DFT results

Crystal & Case & Method & Remark & Result \\
\hline
bulk diffusion of Ca in fcc Rh & - & DFT (PBEsol) & the same calculation in r2SCAN missed its lab check & activation energy for diffusion (including any defect formation energy) 3.51 eV \\
Si self-diffusion along the Σ3 (111)[1-10] symmetric tilt grain boundary in diamond-cubic Si & charge 0 & DFT (PBEsol) & not checked against measurements; a filled level lies in the conduction band, so the defect's own charge may not be the cell's & activation energy for diffusion along [1-10] (including any defect formation energy) 3.03 eV; activation energy for diffusion along [11-2] (including any defect formation energy) 3.03 eV \\
diffusion of N along the (11-23)[1-100] symmetric tilt GB in hcp Ru & - & DFT (PBEsol) & the same calculation in r2SCAN missed its lab check & activation energy for diffusion along [1-100] (including any defect formation energy) 0.75 eV; activation energy for diffusion along [11-2-2] (including any defect formation energy) 1.07 eV; change in diffusion activation energy from bulk to boundary (direction of lowest activation energy) -0.32 eV; Ea,gb(min) − Ea,bulk + ΔE_seg -1.90 eV \\
In diffusion in bulk Cu & - & DFT (PBEsol) & the same calculation in r2SCAN missed its lab check & activation energy for diffusion (including any defect formation energy) 1.79 eV \\